## Mg7Zn6 [P6/mmm]
r2SCAN meta-GGA results
ρ: 3.95 g/cm³
decomposition energy (negative if stable): 59 meV atom⁻¹
cohesive energy E_c: 1.66 eV atom⁻¹
electronic DOS g(E_F): 0.27 per eV per atom

## iron(IV) chloride (FeCl4) [I-42m]
r2SCAN+U+rVV10 results
total magnetic moment per atom: 0.80 μB/atom